PBEsol on r2SCAN geometries run on H-passivated Si(110) (one H per top-layer Si), one impact of a neutral 25 eV Ar atom, straight down the normal, aimed 1.30 Å off the H atom sitting 1.2 Å above the top and 1.31 Å off the Si atom at the top, slab at 0 K (remark: not checked against measurements; one trajectory, not a mean) finished: total-energy difference, final state (relaxed slab, departed species at rest) minus initial state (undisturbed slab, free projectile) = 3.31 eV